Simulation summary

When TaRh2CuAl8 in Cmmm is calculated with MACE-MPA-0 (machine-learned potential), the lowest optical phonon frequency at Γ (imaginary shown as negative) is 33.52 1/cm.
When Bi5 Ga1 In4 in I-4m2 is calculated with DFT-PBE, the lowest optical phonon frequency at Γ (imaginary shown as negative) is 21.87 1/cm.
We ran GFN1-xTB (tight binding) on Al3 As2 P1 in Imm2 and found that its lowest optical phonon frequency at Γ (imaginary shown as negative) is 67.94 1/cm.
When As1 Ga3 P2 in P3m1 is calculated with GFN1-xTB (tight binding), the lowest optical phonon frequency at Γ (imaginary shown as negative) is 53.88 1/cm.
When S1 Sb1 Sc1 Te2 in R3m is calculated with PBE+D3(BJ), the lowest optical phonon frequency at Γ (imaginary shown as negative) is 60.52 1/cm.
When rock-salt PbSe (uniaxially strained by +2% along [110]) is calculated with DFT (LDA), the lowest optical phonon frequency at Γ (imaginary shown as negative) is 11.94 1/cm.
When Au1 Mg1 Ta2 in Pmmm is calculated with MACE-MPA-0 (machine-learned potential), the lowest optical phonon frequency at Γ (imaginary shown as negative) is 44.58 1/cm.
When Ag2 Mo3 Pt2 W1 in Pmm2 is calculated with PET-OMat-S (machine-learned potential), the lowest optical phonon frequency at Γ (imaginary shown as negative) is 55.96 1/cm.
When C1 Ge1 in P63/mmc (under 1.5 GPa) is calculated with MACE-MPA-0+D3(BJ) (machine-learned potential), the lowest optical phonon frequency at Γ (imaginary shown as negative) is -84.75 1/cm.
When Ge1 Mg1 N2 in R3m is calculated with PET-OMAD-S (machine-learned potential), the lowest optical phonon frequency at Γ (imaginary shown as negative) is 134.7 1/cm.
When Ge3 Si1 in R3m (-1% isotropic strain within the (10-10) plane) is calculated with GFN1-xTB (tight binding), the lowest optical phonon frequency at Γ (imaginary shown as negative) is 54.81 1/cm.
When Mg1 O3 Zn2 in I-4m2 (+2.4% isotropic strain within the (001) plane) is calculated with vdW-DF-C09, the lowest optical phonon frequency at Γ (imaginary shown as negative) is 121.2 1/cm.
We ran PET-MAD-S 1.6 (machine-learned potential) on In4BAl3N8 in Cm and found that its lowest optical phonon frequency at Γ (imaginary shown as negative) is -404.5 1/cm.
When Hf2 Li1 in I4/mmm is calculated with DFT (LDA), the lowest optical phonon frequency at Γ (imaginary shown as negative) is 127.0 1/cm.
We ran DFT-r2SCAN on Ge1 Si3 in P2/m (-2.4% isotropic strain within the (100) plane) and found that its lowest optical phonon frequency at Γ (imaginary shown as negative) is 86.39 1/cm.
We ran MACE-MPA-0 (machine-learned potential) on Hf1 O4 Zr1 in I41md and found that its lowest optical phonon frequency at Γ (imaginary shown as negative) is 73.97 1/cm.
We ran SevenNet-l3i5 (machine-learned potential) on Cu2 Hf1 Hg1 S4 in I-42m and found that its lowest optical phonon frequency at Γ (imaginary shown as negative) is 42.45 1/cm.
When Ca1 S1 in P63/mmc is calculated with revPBE+D3(BJ), the lowest optical phonon frequency at Γ (imaginary shown as negative) is 118.1 1/cm, the mean clamped-ion dielectric constant is 3.977, the directionally averaged long-wavelength refractive index is 1.994 and the birefringence (ne − no) is 0.156.
When Pd2 Si1 in Fm-3m is calculated with DFT-r2SCAN, the lowest optical phonon frequency at Γ (imaginary shown as negative) is 188.5 1/cm.
We ran DFT-PBE on wurtzite InSb in P63mc (-0.5% biaxial strain in the (11-20) plane) and found that its lowest optical phonon frequency at Γ (imaginary shown as negative) is 28.34 1/cm.
When In1 K1 Sn1 in F-43m is calculated with PET-OMAD-S (machine-learned potential), the lowest optical phonon frequency at Γ (imaginary shown as negative) is 111.5 1/cm.
We ran MACE-MPA-0 (machine-learned potential) on Hf2 N3 V1 in I4/mmm and found that its lowest optical phonon frequency at Γ (imaginary shown as negative) is 96.57 1/cm.
When Nb1 P1 in I41md (-0.8% isotropic strain within the (001) plane) is calculated with DFT-PBE, the lowest optical phonon frequency at Γ (imaginary shown as negative) is 180.1 1/cm.
When Co2 Ir1 Ni1 in P4/mmm (under 16 GPa) is calculated with DFT-r2SCAN (remark: doubtful), the lowest optical phonon frequency at Γ (imaginary shown as negative) is 131.1 1/cm.